Computed values

With HSE06, we obtain for beryllium chloride (BeCl2) (space group P-4m2) a calculated least direct gap of 6.72 eV.

Experimentally, PbZrO3 (Pbam) has a density of 8.3 g/cm³. With HSE06, we obtain for PbZrO3 (space group Pbam) (no spin) a calculated least direct gap of 3.93 eV and a density of 8.03 g/cm³.

Calculations on Tl2ZrTa2WO11 (space group P-1) with HSE06 yield a calculated least direct gap of 2.85 eV.

Calculations on Ba8Bi3C6H6Te3I4F15 (space group P3) with HSE06 yield a calculated least direct gap of 0.21 eV.

Calculations on FeOsAs4 (space group P2/m) with HSE06 yield a calculated least direct gap of 1.65 eV.

With HSE06, we obtain for Tl3GeTe3 (space group R-3) a calculated least direct gap of 1.01 eV.

With HSEsol, we obtain for SrHg3Ti4O12 (space group Im-3) a calculated least direct gap of 3.02 eV, a density of 8.03 g/cm³ and an energy above competing phases of 42 meV/atom.

Calculations on Li5BaYCdBiSb3 (space group P3m1) with HSE06 yield a calculated least direct gap of 0.71 eV.

With HSE06+D3, we obtain for CsCl3 (space group Pnma) a calculated least direct gap of 4.20 eV, a calculated band gap with spin-orbit coupling of 4.14 eV, a density of 3.01 g/cm³ and an energy above competing phases of -22 meV/atom.

With HSE06, we obtain for YZr3Rh3PtSb4 (space group R3m) a calculated least direct gap of 1.43 eV and a calculated band gap with spin-orbit coupling of 1.34 eV.

With HSE06, we obtain for Cs2ZnSnTe4 (space group Fddd) a calculated least direct gap of 1.71 eV and a calculated band gap with spin-orbit coupling of 1.47 eV.

With r2SCANh, we obtain for CuSiAsS (space group R3m) a calculated least direct gap of 1.24 eV, a calculated band gap with spin-orbit coupling of 0.95 eV, a density of 4.34 g/cm³ and an energy above competing phases of -29 meV/atom.

Calculations on Sc2OS2 (space group Immm) with HSE06 yield a calculated least direct gap of 1.42 eV, a density of 3.23 g/cm³ and an energy above competing phases of 242 meV/atom.

Calculations on WMoO6 (space group Pc) with HSE06 yield a calculated least direct gap of 3.07 eV.

Calculations on Nb3TeI7 (space group P6_3mc) with HSE06 yield a calculated least direct gap of 1.24 eV.

With r2SCANh, we obtain for ordered Ge0.875Si0.125 (space group P-43m) a calculated least direct gap of 1.23 eV, a calculated band gap with spin-orbit coupling of 0.83 eV, a density of 5.01 g/cm³ and an energy above competing phases of 3 meV/atom.

With r²SCAN, we obtain for Li3BaYMg2Sb4 (space group P2_1/m) a calculated least direct gap of 0.72 eV.

Calculations on Cs2Al2CH2Te3 (space group P2/c) with HSE06 yield a calculated least direct gap of 3.11 eV.

With HSE06+D3, we obtain for In2Al3BiSb4 (space group R3m) a calculated least direct gap of 1.07 eV, a density of 5.46 g/cm³ and an energy above competing phases of 43 meV/atom.

With HSE06, we obtain for PtSnO3 (space group R-3) a calculated least direct gap of 2.46 eV.

With HSE06, we obtain for Ca4SnO6 (space group R-3c) a calculated least direct gap of 5.36 eV, a calculated band gap with spin-orbit coupling of 5.18 eV, a density of 4.21 g/cm³ and an energy above competing phases of 97 meV/atom.

With HSE06, we obtain for Sr3MgIrO6 (space group R-3c) a calculated least direct gap of 1.48 eV.

Calculations on KLi2As (space group Pmmn) with HSE06 yield a calculated least direct gap of 1.38 eV.

Calculations on ordered In0.25Al0.75As (space group Pmn2_1) with HSE06 yield a calculated least direct gap of 2.21 eV.